DFT results

TiVSi2 [Immm]
functional: PET-OMat-S (machine-learned potential)
shear modulus (Hill average): 39.39 GPa
Young's modulus (Hill average): 108.6 GPa
Poisson's ratio (Hill average): 0.379
longitudinal speed of sound in a polycrystal: 6.582 km/s
transverse speed of sound in a polycrystal: 2.910 km/s
elastic Debye temperature: 407.4 K

BaSrZrTiO6 [F-43m]
functional: DFT (PBEsol)
volume: 13.2 Å³ per atom